{"formula": "Tl5Th3", "sg": "Cmcm, No. 63", "xc": "r2SCAN meta-GGA", "shear modulus G [GPa]": 30, "Young's modulus of elasticity [GPa]": 79}
{"formula": "AuSb", "sg": "P63/mmc, No. 194", "xc": "r²SCAN+rVV10", "shear modulus G [GPa]": 19, "Young's modulus of elasticity [GPa]": 54}
{"formula": "VMnBiO5", "sg": "P-1, No. 2", "xc": "r²SCAN+U", "shear modulus G [GPa]": 30, "Young's modulus of elasticity [GPa]": 76}
{"formula": "AlGaBaSe4", "sg": "P4/nbm, No. 125", "xc": "r²SCAN+rVV10", "shear modulus G [GPa]": 19, "Young's modulus of elasticity [GPa]": 48}
{"formula": "IrBa2O3", "sg": "Immm, No. 71", "xc": "r2SCAN meta-GGA", "shear modulus G [GPa]": 52, "Young's modulus of elasticity [GPa]": 134}
{"formula": "Ga4GdNa", "sg": "P-6m2, No. 187", "xc": "r2SCAN meta-GGA", "shear modulus G [GPa]": 53, "Young's modulus of elasticity [GPa]": 124}
{"formula": "Rb2Cr2O7", "sg": "C2/c", "xc": "r2SCAN meta-GGA", "shear modulus G [GPa]": 9, "Young's modulus of elasticity [GPa]": 24}
{"formula": "Na3CaMnN3", "sg": "C2/m", "xc": "r2SCAN meta-GGA", "shear modulus G [GPa]": 14, "Young's modulus of elasticity [GPa]": 37}
{"formula": "ZrY", "sg": "Pbcm, No. 57", "xc": "r2SCAN meta-GGA", "shear modulus G [GPa]": 28, "Young's modulus of elasticity [GPa]": 72}
{"formula": "InAuCu3", "sg": "Pnma, No. 62", "xc": "r2SCAN meta-GGA", "shear modulus G [GPa]": 27, "Young's modulus of elasticity [GPa]": 76}
{"formula": "NiTiAs", "sg": "Pnma, No. 62", "xc": "r2SCAN meta-GGA", "shear modulus G [GPa]": 72, "Young's modulus of elasticity [GPa]": 191}
{"formula": "GaSr2O3Br", "sg": "P4/nmm, No. 129", "xc": "r2SCAN meta-GGA", "shear modulus G [GPa]": 31, "Young's modulus of elasticity [GPa]": 75}
{"formula": "GaAuBa", "sg": "P213, No. 198", "xc": "r2SCAN meta-GGA", "shear modulus G [GPa]": 17, "Young's modulus of elasticity [GPa]": 47}
{"formula": "Ba24Hf5WO36", "sg": "P-3", "xc": "r2SCAN meta-GGA", "shear modulus G [GPa]": 34, "Young's modulus of elasticity [GPa]": 89}
{"formula": "PbSc2O2", "sg": "I4/mmm", "xc": "r2SCAN meta-GGA", "shear modulus G [GPa]": 31, "Young's modulus of elasticity [GPa]": 82}
{"formula": "ordered Mg1.5Hg0.5Ag", "sg": "P-3m1, No. 164", "xc": "r²SCAN+rVV10", "shear modulus G [GPa]": 29, "Young's modulus of elasticity [GPa]": 77}
{"formula": "SnBiO2Cl", "sg": "I4mm, No. 107", "xc": "r²SCAN+rVV10", "shear modulus G [GPa]": 29, "Young's modulus of elasticity [GPa]": 73}
{"formula": "NbZrSrBaO6", "sg": "F-43m, No. 216", "xc": "DFT (PBEsol)", "shear modulus G [GPa]": 89, "Young's modulus of elasticity [GPa]": 229}
{"formula": "V2FeGe", "sg": "P42/mmc", "xc": "r2SCAN meta-GGA", "shear modulus G [GPa]": 97, "Young's modulus of elasticity [GPa]": 245}
{"formula": "PdCo2S4", "sg": "Fd-3m, No. 227", "xc": "r2SCAN meta-GGA", "shear modulus G [GPa]": 27, "Young's modulus of elasticity [GPa]": 77}
{"formula": "perovskite calcium ruthenium trioxide", "xc": "r2SCAN meta-GGA", "shear modulus G [GPa]": 83, "Young's modulus of elasticity [GPa]": 218}
{"formula": "HfNi4P2", "sg": "P42/mnm", "xc": "r2SCAN meta-GGA", "shear modulus G [GPa]": 87, "Young's modulus of elasticity [GPa]": 230}
{"formula": "ZnRhCa4", "sg": "C2/c, No. 15", "xc": "r2SCAN meta-GGA", "shear modulus G [GPa]": 12, "Young's modulus of elasticity [GPa]": 32}
{"formula": "TcCoAs2O6", "sg": "C2/c, No. 15", "xc": "r²SCAN+U", "shear modulus G [GPa]": 33, "Young's modulus of elasticity [GPa]": 83}
{"formula": "Ga2Co4FeV", "sg": "R-3m, No. 166", "xc": "r2SCAN meta-GGA", "shear modulus G [GPa]": 102, "Young's modulus of elasticity [GPa]": 261}
{"formula": "BiLa4Te3", "sg": "I4/mmm, No. 139", "xc": "r²SCAN+rVV10", "shear modulus G [GPa]": 28, "Young's modulus of elasticity [GPa]": 73}
{"formula": "NiThGe2", "sg": "Cmcm, No. 63", "xc": "r2SCAN meta-GGA", "shear modulus G [GPa]": 63, "Young's modulus of elasticity [GPa]": 162}
{"formula": "Mn2GeI6", "sg": "P-31m, No. 162", "xc": "r²SCAN+U+rVV10", "shear modulus G [GPa]": 10, "Young's modulus of elasticity [GPa]": 26}
{"formula": "YLiI4", "sg": "P2/m, No. 10", "xc": "r²SCAN+D4", "shear modulus G [GPa]": 7, "Young's modulus of elasticity [GPa]": 17}
{"formula": "Sc2Mo2C3", "sg": "C2/m", "xc": "r2SCAN meta-GGA", "shear modulus G [GPa]": 118, "Young's modulus of elasticity [GPa]": 286}
{"formula": "Nb3ScNa6Si6O24", "sg": "P1, No. 1", "xc": "r2SCAN meta-GGA", "shear modulus G [GPa]": 60, "Young's modulus of elasticity [GPa]": 150}
{"formula": "ScNi2Ge", "sg": "P63/mmc", "xc": "r2SCAN meta-GGA", "shear modulus G [GPa]": 73, "Young's modulus of elasticity [GPa]": 188}